Computed values

## Si(111), with one H on each top Si atom, after replacing 5.2 H per nm² by Br, removal of one surface atom as SiBr2(g), 1.15 nm² cell
RPBE//r²SCAN+rVV10 results
remark: not checked against measurements; an upper bound
ΔE_removal at the most favorable site found, with any ligands drawn from the surface: 4.27 eV